DFT results

Q: What does DFT (PBEsol) give for AgGa2PSe2 (I-4m2)?
A: The optical transition energy (median) is 4.026 eV.

Task: estimate the r2SCAN+D4+SOC result for orthorhombic C<sub>2</sub>N<sub>2</sub>S<sub>2</sub>Se (Pnma, no. 62) (under an applied pressure of 1 GPa).
Answer: directionally averaged hole effective mass (harmonic mean) 1.951 m0

Task: estimate the r2SCAN meta-GGA result for MoBaPO₆ (P312, #149) (remark: doubtful).
Answer: directionally averaged hole effective mass (harmonic mean) 2.627 m0

Task: estimate the r2SCAN meta-GGA result for cubic CuAl<sub>5</sub>Se<sub>8</sub> (F-43m, no. 216).
Answer: theoretical band gap 1.1 eV

Q: What does DFT (PBEsol) give for tetragonal CoNi<sub>4</sub> (I4/mmm, no. 139)?
A: The volume per atom is 10 Å³/atom.

Q: What does HSE06 hybrid DFT give for tetragonal TiNbAs (P4/nmm, no. 129)?
A: The volume per atom is 16 Å³/atom.

Q: What does r2SCAN+rVV10 give for monoclinic Sn<sub>3</sub>WTe<sub>2</sub>S<sub>2</sub>Se<sub>4</sub> (Pm, no. 6)?
A: The formation enthalpy is -0.3 eV per atom.

Task: estimate the r2SCAN meta-GGA result for trigonal Au<sub>7</sub>Ni<sub>2</sub> (P-31m, no. 162) (-0.5% [1-100] uniaxial strain).
Answer: a-axis lattice constant 4.945 Å, c lattice constant 6.806 Å, mass density 17.17 g cm⁻³, ⟨d<sub>NN</sub>⟩ 2.724 Å, minimum distance from Ni to its nearest neighbors 2.718 Å and maximum first-shell Ni–neighbour separation r<sub>max</sub> 2.870 Å

Q: What does MACE-MPA-0 (machine-learned potential) give for tetragonal ScMn<sub>2</sub>Sn<sub>2</sub> (I4/mmm, no. 139) (remark: not the ground state)?
A: The B<sub>0</sub> is 71 GPa.

Q: What does WC give for rhombohedral GeSb<sub>3</sub> (R-3m, no. 166) (keeping the SnSb<sub>3</sub> lattice)?
A: The electronic DOS in a window of about ±0.2 eV centered on the Fermi energy is 0.477 states/eV per atom.

Q: What does vdW-DF-cx give for orthorhombic W<sub>4</sub>IrPt<sub>3</sub> (Fmm2, no. 42) (remark: doubtful: it includes the strain energy of another functional's geometry)?
A: The formation enthalpy is -0.3 eV per atom.

Task: estimate the mBJ result for CaMg5As4 (P-3m1) (+2% biaxial strain in the (0001) plane, other dimensions held).
Answer: average electron effective mass 0.44 m0

Task: estimate the MS2 result for Ag7Ni2Sn2Sb (P-3m1) (at 12 GPa).
Answer: electronic DOS in a window of about ±0.4 eV centered on the Fermi energy 0.316 states/eV per atom

Q: What does DFT (PBEsol) give for orthorhombic Ca<sub>2</sub>HfS<sub>4</sub> (Pbam, no. 55)?
A: The volume per atom is 22 Å³/atom.

Q: What does r2SCAN+rVV10 give for orthorhombic Sr<sub>3</sub>MnFeO<sub>7</sub> (Cmcm, no. 63) (remark: not the ground state; doubtful: it includes the strain energy of another functional's geometry)?
A: The E − E(I4mm ordering) is 2.819 meV/atom.

Task: estimate the DFT-LDA result for orthorhombic Pd<sub>6</sub>AgAl<sub>2</sub> (Fmmm, no. 69) (keeping the Pd<sub>6</sub>CuAl<sub>2</sub> lattice).
Answer: theoretical band gap 0.0 eV

Q: What does rev-vdW-DF2 give for trigonal InGa<sub>3</sub>Tl<sub>4</sub>Se<sub>8</sub> (P3m1, no. 156) (under biaxial strain of -0.5% in the (0001) plane)?
A: The strain energy is 0.371 meV/atom and the average in-plane normal stress (+ tensile, − compressive) is -0.359 GPa.

Q: What does BLYP give for IrNbPb₂O₆ (Fm3̄m, #225)?
A: The average electron effective mass is 0.30 m0.

Q: What does PET-MAD-S 1.6+D3(BJ) (machine-learned potential) give for HgZn3S3Te (P3m1)?
A: The elastic stiffness coefficient c<sub>44</sub> is 19.48 GPa, the Poisson's ratio from the Hill-averaged bulk and shear moduli is 0.337, the polycrystalline P-wave velocity is 4.090 km s⁻¹, the speed of sound (shear waves, polycrystal) is 2.026 km s⁻¹ and the θ<sub>D</sub> from elastic constants is 238.3 K.

Q: What does DFT (PBEsol) give for rhombohedral GePb<sub>8</sub>C (R3m, no. 160)?
A: The volume per atom is 34 Å³/atom.

Q: What does MACE-MPA-0 (machine-learned potential) give for rhombohedral YSc<sub>4</sub>N<sub>5</sub> (R-3m, no. 166) (-2% [1-100] uniaxial strain)?
A: The strain energy is 5.487 meV/atom and the uniaxial stress (tension positive) is -7.266 GPa.

Q: What does PET-OMat-S (machine-learned potential) give for V3Si5C8 (P3m1)?
A: The elastic stiffness coefficient c<sub>44</sub> is 59.97 GPa, the Poisson's ratio from the Hill-averaged bulk and shear moduli is 0.290, the polycrystalline P-wave velocity is 9.364 km s⁻¹, the speed of sound (shear waves, polycrystal) is 5.096 km s⁻¹ and the θ<sub>D</sub> from elastic constants is 761.9 K.

Task: estimate the DFT (PBEsol) result for cubic ordered Ga<sub>0.25</sub>Al<sub>0.75</sub>Sb (P-43m, no. 215).
Answer: mass density 4.539 g cm⁻³, ⟨d<sub>NN</sub>⟩ 2.661 Å, a-axis lattice constant 6.156 Å and mean Sb-site bond distance (CN = 4) 2.666 Å

Q: What does r2SCAN meta-GGA give for hexagonal Y<sub>2</sub>Co<sub>6</sub>Al<sub>3</sub>B (P-6m2, no. 187) (-3% strain along [0001], no Poisson relaxation) (remark: doubtful)?
A: The net magnetization is 0.3 μ_B/atom.